First-principles data

formula	space group	case	functional	remark	energy relative to the ordered C2 structure [meV per atom]
Cu2ZnSnS2Se2	P1	ordered P1 structure with 67% unlike-atom pairs	r2SCAN0	doubtful: it includes the strain energy of another functional's geometry	-2.169